{"formula": "product complex of the vapor-phase ligand redistribution MoO2I2 + Al(C2H5)3 → MoO2(C2H5)I + Al(C2H5)2I", "case": "total electron spin 0", "xc": "ωB97X-D3(BJ)", "Al–I separation for the bond created by the reaction [angstrom]": 2.65, "Al-I Mayer bond order (bond formed by the reaction)": 0.54}